With r2SCAN+rVV10, we obtain for CF₄ adsorbate on a hydroxylated TiO₂(001) anatase surface with a terminal OH coverage of 4.7 per nm² (associative (non-dissociative) adsorption at 0.78 nm⁻²) (remark: the real surface's reconstruction is left out) a shortest nonbonded F···Ti distance between adsorbate F and surface Ti of 3.31 angstrom and a largest adsorption-induced change in C-F bond length of 0.008 angstrom. With r2SCAN+rVV10, we obtain for WF₆ on a TiN(111) slab whose next N layer is fully exchanged for O (associative (non-dissociative) adsorption at 1.08 nm⁻²) (remark: an idealized termination) a shortest nonbonded F···Ti distance between adsorbate F and surface Ti of 3.40 angstrom and a largest adsorption-induced change in W-F bond length of 0.003 angstrom.